HfFeCo4 in F-43m was studied in PBEsol+DMFT, where its largest long-lived d-shell local moment in the paramagnetic state equals 2.589 μ_B and its largest unscreened (instantaneous) d-shell local moment equals 2.787 μ_B.

Within PBEsol+DMFT, Ni2Se3 in R-3c is found to have a largest long-lived d-shell local moment in the paramagnetic state of 0.120 μ_B and a largest unscreened (instantaneous) d-shell local moment of 1.084 μ_B.

A neutral O vacancy (next to 1 Ag and 3 Ga) in Ag2CrGaO4 in C2/m (32-atom cell) was studied in PBEsol+DMFT, where its largest long-lived d-shell local moment in the paramagnetic state equals 2.909 μ_B and its largest unscreened (instantaneous) d-shell local moment equals 3.056 μ_B.

Within PBEsol+DMFT, a Si substitutional on Ni (SiNi) in trirutile nickel tantalate (1 in 4) is found to have a largest long-lived d-shell local moment in the paramagnetic state of 1.853 μ_B and a largest unscreened (instantaneous) d-shell local moment of 1.901 μ_B.

Within PBEsol+DMFT, a neutral Pt vacancy (VPt) (next to 8 Pt and 4 W) in WPt6Ni in P4/mmm (32-atom cell) is found to have a largest long-lived d-shell local moment in the paramagnetic state of 0.648 μ_B and a largest unscreened (instantaneous) d-shell local moment of 1.036 μ_B.

Within PBEsol+DMFT, CsRbMgFeH6 in P3m1 is found to have a largest long-lived d-shell local moment in the paramagnetic state of 0.056 μ_B and a largest unscreened (instantaneous) d-shell local moment of 1.245 μ_B.

Within PBEsol+DMFT, VCrGe2O8 in Imm2 is found to have a largest long-lived d-shell local moment in the paramagnetic state of 2.888 μ_B and a largest unscreened (instantaneous) d-shell local moment of 3.071 μ_B.

Within PBEsol+DMFT, NaSrCuF6 in P312 is found to have a largest long-lived d-shell local moment in the paramagnetic state of 1.793 μ_B and a largest unscreened (instantaneous) d-shell local moment of 1.841 μ_B.

cubic Laves phase NbCo2 was studied in PBEsol+DMFT, where its largest long-lived d-shell local moment in the paramagnetic state equals 0.257 μ_B and its largest unscreened (instantaneous) d-shell local moment equals 1.755 μ_B.

a WCoPt2(100) slab in I4/mmm (5.7 Å film) was studied in PBEsol+DMFT, where its largest long-lived d-shell local moment in the paramagnetic state equals 1.670 μ_B and its largest unscreened (instantaneous) d-shell local moment equals 1.900 μ_B.

A neutral Al-on-Ti antisite defect (AlTi) (site 1 of 2) in Ti2Ir2Co2ZnAl in P-4m2 (32-atom cell) was studied in PBEsol+DMFT, where its largest long-lived d-shell local moment in the paramagnetic state equals 0.436 μ_B and its largest unscreened (instantaneous) d-shell local moment equals 1.566 μ_B.

Mn substituting for Cr in CrHfCN in Cm (1 in 8) was studied in PBEsol+DMFT, where its largest long-lived d-shell local moment in the paramagnetic state equals 2.955 μ_B and its largest unscreened (instantaneous) d-shell local moment equals 3.245 μ_B.

a Fe3AlSi2(110) slab in P4/mmm (5.8 Å film) was studied in PBEsol+DMFT, where its largest long-lived d-shell local moment in the paramagnetic state equals 1.039 μ_B, its largest unscreened (instantaneous) d-shell local moment equals 1.948 μ_B and its mass enhancement factor equals 1.957.

MnCoGe in P63/mmc was studied in PBEsol+DMFT, where its largest long-lived d-shell local moment in the paramagnetic state equals 2.752 μ_B and its largest unscreened (instantaneous) d-shell local moment equals 3.095 μ_B.

A Ni substitutional on Fe (NiFe) in FePt3 in P4/mmm (1 in 8) was studied in PBEsol+DMFT, where its largest long-lived d-shell local moment in the paramagnetic state equals 2.916 μ_B and its largest unscreened (instantaneous) d-shell local moment equals 3.055 μ_B.

Within PBEsol+DMFT, a Rb substitutional on Ba (RbBa) in BaMgLaRuO6 in I-4 (1 in 4) (remark: not the ground state) is found to have a largest long-lived d-shell local moment in the paramagnetic state of 2.093 μ_B and a largest unscreened (instantaneous) d-shell local moment of 2.491 μ_B.

A Pd substitutional on Ga (PdGa) in wurtzite gallium(III) arsenide (1 in 18) was studied in PBEsol+DMFT, where its largest long-lived d-shell local moment in the paramagnetic state equals 0.055 μ_B and its largest unscreened (instantaneous) d-shell local moment equals 0.679 μ_B.

Co2CuAl2 in I4/mmm was studied in PBEsol+DMFT, where its largest long-lived d-shell local moment in the paramagnetic state equals 0.558 μ_B, its largest unscreened (instantaneous) d-shell local moment equals 1.464 μ_B and its mass enhancement factor equals 2.056.

a La3Mn2N5(010) slab in Immm (5.6 Å film) was studied in PBEsol+DMFT (remark: not the ground state), where its largest long-lived d-shell local moment in the paramagnetic state equals 3.274 μ_B and its largest unscreened (instantaneous) d-shell local moment equals 3.497 μ_B.

Within PBEsol+DMFT, La2PdNiSb2 in P-6m2 is found to have a largest long-lived d-shell local moment in the paramagnetic state of 0.051 μ_B, a largest unscreened (instantaneous) d-shell local moment of 0.965 μ_B and a mass enhancement factor of 1.063.

Within PBEsol+DMFT, a FeCo6Ni5(001) slab in Immm (5.2 Å film) is found to have a largest long-lived d-shell local moment in the paramagnetic state of 2.124 μ_B and a largest unscreened (instantaneous) d-shell local moment of 2.521 μ_B.

ScV2B6 in P6/mmm was studied in PBEsol+DMFT, where its largest long-lived d-shell local moment in the paramagnetic state equals 0.163 μ_B, its largest unscreened (instantaneous) d-shell local moment equals 1.781 μ_B and its mass enhancement factor equals 1.198.

Within PBEsol+DMFT, a Ni3Cu4(100) slab in C2/m (5.4 Å film) is found to have a largest long-lived d-shell local moment in the paramagnetic state of 0.701 μ_B, a largest unscreened (instantaneous) d-shell local moment of 1.014 μ_B and a mass enhancement factor of 4.383.

Within PBEsol+DMFT, Zr substituting for Ti in BaSrTiSe4 in P21/m (1 in 4) is found to have a largest long-lived d-shell local moment in the paramagnetic state of 0.000 μ_B and a largest unscreened (instantaneous) d-shell local moment of 1.463 μ_B.

Within PBEsol+DMFT, a (001)-oriented film of Pd2Al (about 15 Å thick, with Pt for the outermost Pd) is found to have a largest long-lived d-shell local moment in the paramagnetic state of 0.005 μ_B, a largest unscreened (instantaneous) d-shell local moment of 0.653 μ_B and a mass enhancement factor of 1.005.

Co2Ge3O8 in C2/m was studied in PBEsol+DMFT, where its largest long-lived d-shell local moment in the paramagnetic state equals 2.915 μ_B and its largest unscreened (instantaneous) d-shell local moment equals 2.932 μ_B.

Cd substituting for Sb (8-fold site) in SrMnSb2 in P4/nmm (1 in 16) was studied in PBEsol+DMFT (remark: not the ground state), where its largest long-lived d-shell local moment in the paramagnetic state equals 3.954 μ_B and its largest unscreened (instantaneous) d-shell local moment equals 4.032 μ_B.

Zn substituting for Pt in PtPdAgGa in P4mm (25% Zn) was studied in PBEsol+DMFT, where its largest long-lived d-shell local moment in the paramagnetic state equals 0.016 μ_B and its largest unscreened (instantaneous) d-shell local moment equals 0.676 μ_B.

rutile vanadium dioxide was studied in PBEsol+DMFT, where its largest long-lived d-shell local moment in the paramagnetic state equals 0.607 μ_B and its largest unscreened (instantaneous) d-shell local moment equals 1.571 μ_B.

Within PBEsol+DMFT, a Zr substitutional on Nb (ZrNb) in L21 NbCo2Al (1 in 8) is found to have a largest long-lived d-shell local moment in the paramagnetic state of 0.597 μ_B and a largest unscreened (instantaneous) d-shell local moment of 1.711 μ_B.

The (001) surface of Sc2TiO5 in Cmcm (15.0 Å film) was studied in PBEsol+DMFT, where its largest long-lived d-shell local moment in the paramagnetic state equals 0.000 μ_B and its largest unscreened (instantaneous) d-shell local moment equals 1.190 μ_B.

a Ni2Zn2Ge(10-10) slab in P-3m1 (10.2 Å film) was studied in PBEsol+DMFT, where its largest long-lived d-shell local moment in the paramagnetic state equals 0.042 μ_B, its largest unscreened (instantaneous) d-shell local moment equals 0.931 μ_B and its mass enhancement factor equals 1.179.